Computed values

Si(100)-(2×1), with one Cl on each dimer atom, etch step Cl(g) → Cl (on its neighbour Si), with the surface's Si-Si parted (the first reaction of Cl• near the C-Si back bond of (*Si)2CCl2; once the site has reacted with 1 Cl2; C in place of the reacting Si atom), 1.18 nm² cell by RPBE//r2SCAN+rVV10 (remark: r2SCAN+rVV10 missed its lab check on barriers; a lower path may exist; a structure isn't fully relaxed; another bond may react more easily; includes the strain of a crowded layer; its electronic state is in doubt; semilocal DFT tends to lower or remove radicals' barriers; the etchant has already bound at the start; the path was followed in a higher electronic state; the saddle may be that of another motion) -> barrier height measured from the adsorbed state 0.28 eV, Ea,overall (largest rise from any state to a later one) 0.28 eV
a-SiO2 with 2.1 OSiMe3/nm² and 2.1 OH/nm², etch step (*O)3Si(OSi(CH3)3) + HCl(g) → (*O)3SiCl + Si(CH3)3(OH)(g) (HCl replacing OSi(CH3)3), at the Si that starts bonded to O at 1.59, O at 1.61, O at 1.65 and O at 1.65 Å, whose 1.59 Å bond breaks, 1.45 nm² cell by RPBE//r2SCAN+rVV10 (remark: r2SCAN+rVV10 missed its lab check on barriers; a higher saddle may lie on the way; one patch of a glass that a learned potential made; one site of one small amorphous model; the saddle covers only a later part of the step) -> barrier height ΔE‡ above the adsorbed pre-reaction complex 1.88 eV, TS energy relative to isolated reactants 1.73 eV
Ge(100)-(2×1), with one H on each dimer atom, etch step (*Ge)2(*GeH)GeF + HF(g) + H2O(g) → (*Ge)2GeF2 + *GeH2 + H2O(g) (HF breaking the Ge-Ge dimer bond, with H2O as the proton's relay), 1.28 nm² cell by RPBE//r2SCAN+rVV10 (remark: r2SCAN+rVV10 missed its lab check on barriers) -> barrier height ΔE‡ above the adsorbed pre-reaction complex 1.36 eV